Simulation summary

r2SCAN (VASP) gives Pd_Ag at the (111) intrinsic stacking fault in Ag (space group Fm-3m, #225) a Bader charge of Pd at the site nearest the fault plane of -0.2 e, a d_min(Pd–Ag) at the site closest to the fault plane of 2.884 Å, a Pd off-site displacement (site nearest the fault plane) of 0.00 Å, a Bader charge on Pd in the bulk-like region far from the fault of -0.2 e, a shortest Pd–Ag bond length far from the fault of 2.882 Å and an off-site shift Δr(Pd) at a site remote from the fault of 0.00 Å.